When the Sc_Hf–H_i center in ferroelectric orthorhombic hafnium dioxide (charge -1, spin 1/2, about C1 symmetry, nucleus: Hf with 7 O at 2.04 to 2.26 Å, 2.6 Å from the atom with the most spin) is calculated with r2SCAN on HSE06 geometries (remark: hardly checked against measurements for such a metal; this charge is never the stable one; the electron may be partly the host's own; the orbital term is left out, and may be large; the isotropic part lacks core polarization), the isotropic ¹⁷⁷Hf hyperfine coupling a is 10.4 MHz and the axial ¹⁷⁷Hf hyperfine coupling b (A∥ = a + 2b) is 8.35 MHz.